DFT results

transition-state theory with Eckart tunneling on PW6B95-D3(BJ)//ωB97X-D3(BJ) run on the gas-phase reaction SiCl(CH3)3 + cyclo[NHSiH2NHSiH2] → Si(CH3)3(cyclo[NSiH2NHSiH2]) + HCl, second reactant: a molecular model of a silazane ring of two Si; surface modeled: silicon nitride (remark: not checked against measurements; a structure keeps a stray imaginary mode) finished: decadic logarithm of the reaction rate constant in cm³ per molecule per second at 100 °C in the high-pressure limit = -30.6, decadic logarithm of the reaction rate constant in cm³ per molecule per second at 200 °C in the high-pressure limit = -27.4, decadic logarithm of the reaction rate constant in cm³ per molecule per second at 300 °C in the high-pressure limit = -25.3, decadic logarithm of the reaction rate constant in cm³ per molecule per second at 400 °C in the high-pressure limit = -23.8
transition-state theory with Eckart tunneling on r2SCAN-D4//ωB97X-D3(BJ) run on gas-phase ligand exchange Ni(CH2CHCH2)Cp + AlH3 → NiH(CH2CHCH2) + AlH2Cp (remark: not checked against measurements; in ωB97M-V at 300 °C it's limited by the products' separation, so only an upper bound; overstated, as the saddle lies below the reactants) finished: decadic logarithm of the reaction rate constant in cm³ per molecule per second at 100 °C in the high-pressure limit = -25.3, decadic logarithm of the reaction rate constant in cm³ per molecule per second at 200 °C in the high-pressure limit = -21.5, decadic logarithm of the reaction rate constant in cm³ per molecule per second at 300 °C in the high-pressure limit = -18.9, decadic logarithm of the reaction rate constant in cm³ per molecule per second at 400 °C in the high-pressure limit = -17.1
transition-state theory with Eckart tunneling on ωB97M-V//ωB97X-D3(BJ) run on the gas-phase protolysis Ga(C2H5)3 + HCOOH → Ga(C2H5)2(HCOO) + C2H6 (remark: this method missed its lab check on rates; overstated, as the saddle lies below the reactants) finished: decadic logarithm of the reaction rate constant in cm³ per molecule per second at 100 °C in the high-pressure limit = -11.4, decadic logarithm of the reaction rate constant in cm³ per molecule per second at 200 °C in the high-pressure limit = -12.2, decadic logarithm of the reaction rate constant in cm³ per molecule per second at 300 °C in the high-pressure limit = -12.7, decadic logarithm of the reaction rate constant in cm³ per molecule per second at 400 °C in the high-pressure limit = -12.9
transition-state theory with Eckart tunneling on PBE0-D3(BJ)//ωB97X-D3(BJ) run on gas-phase silylation reaction ZnCl₂ + SiH₂Cl₂ → Zn(SiHCl₂)Cl + HCl (remark: not checked against measurements) finished: decadic logarithm of the reaction rate constant in cm³ per molecule per second at 100 °C in the high-pressure limit = -33.4, decadic logarithm of the reaction rate constant in cm³ per molecule per second at 200 °C in the high-pressure limit = -29.1, decadic logarithm of the reaction rate constant in cm³ per molecule per second at 300 °C in the high-pressure limit = -26.3, decadic logarithm of the reaction rate constant in cm³ per molecule per second at 400 °C in the high-pressure limit = -24.2
transition-state theory with Eckart tunneling on PW6B95-D3(BJ)//ωB97X-D3(BJ) run on gas-phase silylation Mo(CH2CHCH2)Cp(CO)2 + Si2H6 → Mo(SiH3)Cp(CO)2 + SiH3CH2CHCH2 (remark: not checked against measurements) finished: decadic logarithm of the reaction rate constant in cm³ per molecule per second at 100 °C in the high-pressure limit = -40.4, decadic logarithm of the reaction rate constant in cm³ per molecule per second at 200 °C in the high-pressure limit = -35.1, decadic logarithm of the reaction rate constant in cm³ per molecule per second at 300 °C in the high-pressure limit = -31.7, decadic logarithm of the reaction rate constant in cm³ per molecule per second at 400 °C in the high-pressure limit = -29.2
transition-state theory with Eckart tunneling on PW6B95-D3(BJ)//ωB97X-D3(BJ) run on gas-phase addition reaction of MoO₂Br₂ with CH₄ giving Mo(CH₃O)(OH)Br₂ (remark: not checked against measurements; needs a change of spin, so may be far slower; may be far slower at low pressure; a path in another spin may be far faster) finished: decadic logarithm of the infinite-pressure rate coefficient in cm³ s⁻¹ molecule⁻¹ for the singlet route at 100 °C = -59.1, decadic logarithm of the infinite-pressure rate coefficient in cm³ s⁻¹ molecule⁻¹ for the singlet route at 200 °C = -49.4, decadic logarithm of the infinite-pressure rate coefficient in cm³ s⁻¹ molecule⁻¹ for the singlet route at 300 °C = -43.1, decadic logarithm of the infinite-pressure rate coefficient in cm³ s⁻¹ molecule⁻¹ for the singlet route at 400 °C = -38.6
transition-state theory with Eckart tunneling on r2SCAN-D4//ωB97X-D3(BJ) (ωB97X-V for some structures) run on gas-phase protolysis Ru(C2H5)Cp(CO)2 + HCOOH → Ru(C2H5)(HCOO)(CO)2 + CpH (remark: the same calculation in ωB97M-V missed its lab check on rates) finished: decadic logarithm of the reaction rate constant in cm³ per molecule per second at 100 °C in the high-pressure limit = -28.4, decadic logarithm of the reaction rate constant in cm³ per molecule per second at 200 °C in the high-pressure limit = -25.6, decadic logarithm of the reaction rate constant in cm³ per molecule per second at 300 °C in the high-pressure limit = -23.8, decadic logarithm of the reaction rate constant in cm³ per molecule per second at 400 °C in the high-pressure limit = -22.4
transition-state theory with Eckart tunneling on PBE0-D3(BJ)//ωB97X-D3(BJ) run on gas-phase reaction Hf(CH3O)3Cp + Si(OH)(NH2)3 → Hf(OSi(NH2)3)(CH3O)3 + CpH, second reactant: a molecular model of a silanol on nitride; surface modeled: silicon nitride (remark: not checked against measurements; another of the model's groups binds in the highest saddle, which may lie too low) finished: decadic logarithm of the reaction rate constant in cm³ per molecule per second at 100 °C in the high-pressure limit = -18.1, decadic logarithm of the reaction rate constant in cm³ per molecule per second at 200 °C in the high-pressure limit = -17.9, decadic logarithm of the reaction rate constant in cm³ per molecule per second at 300 °C in the high-pressure limit = -17.8, decadic logarithm of the reaction rate constant in cm³ per molecule per second at 400 °C in the high-pressure limit = -17.7
transition-state theory with Eckart tunneling on r2SCAN-D4//ωB97X-D3(BJ) run on gas-phase reaction Hf(CH3O)(MeCp)2(CH3) + SiH3OH → Hf(OSiH3)(MeCp)2(CH3) + CH3OH, second reactant: a molecular model of a lone silanol, in its smallest model; surface modeled: silica (remark: not checked against measurements; overstated, as the saddle lies below the reactants) finished: decadic logarithm of the reaction rate constant in cm³ per molecule per second at 100 °C in the high-pressure limit = -14.9, decadic logarithm of the reaction rate constant in cm³ per molecule per second at 200 °C in the high-pressure limit = -15.1, decadic logarithm of the reaction rate constant in cm³ per molecule per second at 300 °C in the high-pressure limit = -15.3, decadic logarithm of the reaction rate constant in cm³ per molecule per second at 400 °C in the high-pressure limit = -15.4
transition-state theory with Eckart tunneling on PW6B95-D3(BJ)//ωB97X-D3(BJ) run on gas-phase reaction MoH2Cp2 + Si(NH2)4 → MoH(NH2)Cp2 + SiH(NH2)3, second reactant: a molecular model of an amino group; surface modeled: silicon nitride (remark: not checked against measurements) finished: decadic logarithm of the reaction rate constant in cm³ per molecule per second at 100 °C in the high-pressure limit = -46.3, decadic logarithm of the reaction rate constant in cm³ per molecule per second at 200 °C in the high-pressure limit = -39.9, decadic logarithm of the reaction rate constant in cm³ per molecule per second at 300 °C in the high-pressure limit = -35.7, decadic logarithm of the reaction rate constant in cm³ per molecule per second at 400 °C in the high-pressure limit = -32.7
transition-state theory with Eckart tunneling on PW6B95-D3(BJ)//ωB97X-D3(BJ) run on homogeneous gas-phase protolytic reaction between MoOF₄ and CH₃OH producing MoO(CH₃O)F₃ and HF (remark: the same calculation in ωB97M-V missed its lab check on rates) finished: decadic logarithm of the reaction rate constant in cm³ per molecule per second at 100 °C in the high-pressure limit = -15.7, decadic logarithm of the reaction rate constant in cm³ per molecule per second at 200 °C in the high-pressure limit = -15.4, decadic logarithm of the reaction rate constant in cm³ per molecule per second at 300 °C in the high-pressure limit = -15.1, decadic logarithm of the reaction rate constant in cm³ per molecule per second at 400 °C in the high-pressure limit = -14.9
transition-state theory with Eckart tunneling on ωB97M-V//ωB97X-D3(BJ) run on the gas-phase protolysis Si(CH3)3(N(CH3)2) + HCl → SiCl(CH3)3 + HN(CH3)2 (remark: this method missed its lab check on rates; overstated, as the saddle lies below the reactants) finished: decadic logarithm of the reaction rate constant in cm³ per molecule per second at 100 °C in the high-pressure limit = -16.4, decadic logarithm of the reaction rate constant in cm³ per molecule per second at 200 °C in the high-pressure limit = -15.9, decadic logarithm of the reaction rate constant in cm³ per molecule per second at 300 °C in the high-pressure limit = -15.6, decadic logarithm of the reaction rate constant in cm³ per molecule per second at 400 °C in the high-pressure limit = -15.4
transition-state theory with Eckart tunneling on PBE0-D3(BJ)//ωB97X-D3(BJ) run on bimolecular gas-phase abstraction step SiH₃ + ZnCl₂ → SiH₃Cl + ZnCl finished: decadic logarithm of the reaction rate constant in cm³ per molecule per second at 100 °C in the high-pressure limit = -12.4, decadic logarithm of the reaction rate constant in cm³ per molecule per second at 200 °C in the high-pressure limit = -12.4, decadic logarithm of the reaction rate constant in cm³ per molecule per second at 300 °C in the high-pressure limit = -12.3, decadic logarithm of the reaction rate constant in cm³ per molecule per second at 400 °C in the high-pressure limit = -12.3
transition-state theory with Eckart tunneling on PW6B95-D3(BJ)//ωB97X-D3(BJ) run on gas-phase silylation Al(CH3CH(CH3)O)(CH3)2 + Si2H6 → Al(CH3CH(CH3)O)(SiH3)(CH3) + SiH3CH3 (remark: not checked against measurements) finished: decadic logarithm of the reaction rate constant in cm³ per molecule per second at 100 °C in the high-pressure limit = -34.7, decadic logarithm of the reaction rate constant in cm³ per molecule per second at 200 °C in the high-pressure limit = -30.8, decadic logarithm of the reaction rate constant in cm³ per molecule per second at 300 °C in the high-pressure limit = -28.2, decadic logarithm of the reaction rate constant in cm³ per molecule per second at 400 °C in the high-pressure limit = -26.4
transition-state theory with Eckart tunneling on ωB97M-V//ωB97X-D3(BJ) run on the gas-phase ligand exchange Pt(CH2CHCH2)2 + SiH2Cl2 → Pt(CH2CHCH2)Cl + SiH2ClCH2CHCH2 (remark: not checked against measurements) finished: decadic logarithm of the reaction rate constant in cm³ per molecule per second at 100 °C in the high-pressure limit = -26.7, decadic logarithm of the reaction rate constant in cm³ per molecule per second at 200 °C in the high-pressure limit = -24.3, decadic logarithm of the reaction rate constant in cm³ per molecule per second at 300 °C in the high-pressure limit = -22.7, decadic logarithm of the reaction rate constant in cm³ per molecule per second at 400 °C in the high-pressure limit = -21.5
transition-state theory with Eckart tunneling on r2SCAN-D4//ωB97X-D3(BJ) run on gas-phase reaction MoF6 + cyclo[CH2SiH2CH2SiH2] → Mo(CH2SiH2CH2SiH2F)F5, second reactant: a molecular model of a carbosilane ring of two Si; surface modeled: a low-k organosilicate (remark: not checked against measurements) finished: decadic logarithm of the reaction rate constant in cm³ per molecule per second at 100 °C in the high-pressure limit = -33.0, decadic logarithm of the reaction rate constant in cm³ per molecule per second at 200 °C in the high-pressure limit = -29.2, decadic logarithm of the reaction rate constant in cm³ per molecule per second at 300 °C in the high-pressure limit = -26.7, decadic logarithm of the reaction rate constant in cm³ per molecule per second at 400 °C in the high-pressure limit = -24.9
transition-state theory with Eckart tunneling on PBE0-D3(BJ)//ωB97X-D3(BJ) run on gas-phase oxidative addition Rh(acac)(cod) + HCl → RhH(acac)(cod)Cl, acac: acetylacetonate, cod: 1,5-cyclooctadiene (remark: the same calculation in ωB97M-V missed its lab check on rates; may be far slower at low pressure) finished: decadic logarithm of the reaction rate constant in cm³ per molecule per second at 100 °C in the high-pressure limit = -20.7, decadic logarithm of the reaction rate constant in cm³ per molecule per second at 200 °C in the high-pressure limit = -19.2, decadic logarithm of the reaction rate constant in cm³ per molecule per second at 300 °C in the high-pressure limit = -18.1, decadic logarithm of the reaction rate constant in cm³ per molecule per second at 400 °C in the high-pressure limit = -17.4
transition-state theory with Eckart tunneling on PBE0-D3(BJ)//ωB97X-D3(BJ) run on homogeneous gas-phase protolytic reaction between Co(CH₂CHCH₂)(CO)₃ and HCOOH producing Co(HCOO)(CO)₃ and CH₃CHCH₂ (remark: the same calculation in ωB97M-V missed its lab check on rates; needs a change of spin, so may be far slower) finished: log10 of the triplet-channel high-pressure limiting rate coefficient in cm³ molecule⁻¹ s⁻¹ at 100 °C = -23.9, log10 of the triplet-channel high-pressure limiting rate coefficient in cm³ molecule⁻¹ s⁻¹ at 200 °C = -21.5, log10 of the triplet-channel high-pressure limiting rate coefficient in cm³ molecule⁻¹ s⁻¹ at 300 °C = -19.9, log10 of the triplet-channel high-pressure limiting rate coefficient in cm³ molecule⁻¹ s⁻¹ at 400 °C = -18.8
transition-state theory with Eckart tunneling on ωB97M-V//ωB97X-D3(BJ) run on gas-phase silylation reaction NbF₅ + Si₂Cl₆ → Nb(SiCl₃)F₄ + SiCl₃F (remark: not checked against measurements) finished: decadic logarithm of the reaction rate constant in cm³ per molecule per second at 100 °C in the high-pressure limit = -32.8, decadic logarithm of the reaction rate constant in cm³ per molecule per second at 200 °C in the high-pressure limit = -29.1, decadic logarithm of the reaction rate constant in cm³ per molecule per second at 300 °C in the high-pressure limit = -26.7, decadic logarithm of the reaction rate constant in cm³ per molecule per second at 400 °C in the high-pressure limit = -24.9
transition-state theory with Eckart tunneling on ωB97M-V//ωB97X-D3(BJ) run on gas-phase ligand exchange Cu(acac)2 + SiH3N(CH3)2 → Cu(N(CH3)2)(acac) + SiH3OC(CH3)(CHC(CH3)(O)), acac: acetylacetonate (remark: not checked against measurements) finished: decadic logarithm of the reaction rate constant in cm³ per molecule per second at 100 °C in the high-pressure limit = -25.8, decadic logarithm of the reaction rate constant in cm³ per molecule per second at 200 °C in the high-pressure limit = -23.7, decadic logarithm of the reaction rate constant in cm³ per molecule per second at 300 °C in the high-pressure limit = -22.3, decadic logarithm of the reaction rate constant in cm³ per molecule per second at 400 °C in the high-pressure limit = -21.3
transition-state theory with Eckart tunneling on PBE0-D3(BJ)//ωB97X-D3(BJ) run on bimolecular gas-phase abstraction step CH₃ + RhCl(PF₃)₂ → CH₃Cl + Rh(PF₃)₂ (remark: not checked against measurements) finished: decadic logarithm of the reaction rate constant in cm³ per molecule per second at 100 °C in the high-pressure limit = -15.6, decadic logarithm of the reaction rate constant in cm³ per molecule per second at 200 °C in the high-pressure limit = -15.0, decadic logarithm of the reaction rate constant in cm³ per molecule per second at 300 °C in the high-pressure limit = -14.7, decadic logarithm of the reaction rate constant in cm³ per molecule per second at 400 °C in the high-pressure limit = -14.4
transition-state theory with Eckart tunneling on PBE0-D3(BJ)//ωB97X-D3(BJ) run on gas-phase reaction RuCp2 + Si(CH3)(OSiH3)3 → Ru(CH3)Cp + Si(OSiH3)3(cyclo[CHCHCHCHCH]), second reactant: a molecular model of a methyl; surface modeled: a low-k organosilicate (remark: not checked against measurements; another of the model's groups binds in the highest saddle, which may lie too low; part of the path wasn't followed, so the barrier may be higher) finished: decadic logarithm of the reaction rate constant in cm³ per molecule per second at 100 °C in the high-pressure limit = -62.8, decadic logarithm of the reaction rate constant in cm³ per molecule per second at 200 °C in the high-pressure limit = -53.0, decadic logarithm of the reaction rate constant in cm³ per molecule per second at 300 °C in the high-pressure limit = -46.5, decadic logarithm of the reaction rate constant in cm³ per molecule per second at 400 °C in the high-pressure limit = -41.9
transition-state theory with Eckart tunneling on PW6B95-D3(BJ)//ωB97X-D3(BJ) run on gas-phase abstraction reaction of H atoms with MoI₄ to give MoI₃ and HI (remark: not checked against measurements; in ωB97M-V at 300 °C it's limited by collisions, so only an upper bound; a lower saddle may exist; overstated, as the saddle lies below the reactants) finished: decadic logarithm of the reaction rate constant in cm³ per molecule per second at 100 °C in the high-pressure limit = -8.7, decadic logarithm of the reaction rate constant in cm³ per molecule per second at 200 °C in the high-pressure limit = -8.6, decadic logarithm of the reaction rate constant in cm³ per molecule per second at 300 °C in the high-pressure limit = -8.6, decadic logarithm of the reaction rate constant in cm³ per molecule per second at 400 °C in the high-pressure limit = -8.5
transition-state theory with Eckart tunneling on r2SCAN-D4//ωB97X-D3(BJ) run on gas-phase reaction between SiH₃CH₃ and SiH₂ yielding the insertion product CH₃SiH₂SiH₃ (remark: the same calculation in ωB97M-V missed its lab check on rates; in ωB97M-V at 300 °C it's limited by collisions, so only an upper bound; overstated, as the saddle lies below the reactants; may be far slower at low pressure) finished: decadic logarithm of the reaction rate constant in cm³ per molecule per second at 100 °C in the high-pressure limit = -9.3, decadic logarithm of the reaction rate constant in cm³ per molecule per second at 200 °C in the high-pressure limit = -9.2, decadic logarithm of the reaction rate constant in cm³ per molecule per second at 300 °C in the high-pressure limit = -9.2, decadic logarithm of the reaction rate constant in cm³ per molecule per second at 400 °C in the high-pressure limit = -9.2